adsorbate-free Ru(0001), surface Ru atom (bonded to H and 9 Ru, and to Si of the adsorbate; 0.1 Å above the adsorbate-free surface's top heavy atom) beside reacted SiH2 (split into SiH (on Ru) and H (on Ru)), adsorbate coverage of 0.99 per nm² / r²SCAN ΔSCF on r²SCAN+rVV10 geometries (remark: its lab check passed, but had no case like this; other products may be lower) / Ru 3d5/2 core-level binding energy relative to EF (calibrated against one experimental peak) 279.65 eV / Ru 3d5/2 binding energy shift relative to the substrate peak -0.34 eV / initial-state contribution to the Ru 3d5/2 core-level shift relative to the substrate peak -0.34 eV / final-state contribution to the Ru 3d5/2 core-level shift relative to the substrate peak 0.00 eV